Computed values

Mn-Fe compound MnFe₃ (space group No. 221) | PBEsol (remark: doubtful) | mean atomic volume 10.0 Å³/atom
barium gallium germanide BaGaGe (space group No. 187) | OFR2 | mean atomic volume 26.8 Å³/atom